Calculated properties

Task: estimate the PBEsol on r²SCAN+rVV10 geometries result for an antipolar o-Hf0.5Zr0.5O2 (211) film (Pbca, freestanding, 5 cation layers thick) (indexed with a = 10.0 Å, b = 5.2 Å, c = 5.1 Å, Hf and Zr on alternating planes, each surface with 4 NH in place of O per 90 Å²) (remark: not checked against measurements).
Answer: surface energy (mean of both faces, relative to the crystal and free NH3 and H2O at 0 K) 1.9 J/m2, energy relative to the bulk monoclinic (P21/c) phase and free NH3 and H2O at 0 K 584.0 meV per cation, energy of the crystal that it was cut from relative to the bulk monoclinic (P21/c) phase 40.9 meV per cation and energy change from the bare film (per O replaced by NH, taking up NH3 and giving off H2O, negative if favorable) 0.965 eV

Q: What does r²SCAN+rVV10 give for an antipolar o-HfO2 (001) film (Pbca, freestanding, 5 cation layers thick) (clean slab, indexed to a 10.0 × 5.2 × 5.0 Å bulk cell) (remark: not checked against measurements; it may have no barrier to the lower form; only metastable)?
A: The surface energy (mean of both faces) is 2.2 J/m2, the energy relative to the bulk monoclinic (P21/c) phase is 742.4 meV per cation, the energy above the lowest structure found for this film is 59 meV per cation and the magnitude of the difference between its faces' vacuum levels is 0.00 eV.

Q: What does PBEsol on r²SCAN+rVV10 geometries give for a free-standing (010) film of 6 cation layers cut from polar orthorhombic (Pca21) ZrO2 (polar axis c, bare) (remark: not checked against measurements; it may have no barrier to the lower form; only metastable)?
A: The surface energy (mean of both faces) is 1.7 J/m2, the energy relative to the bulk monoclinic (P21/c) phase is 529.0 meV per cation and the magnitude of the difference between its faces' vacuum levels is 0.00 eV.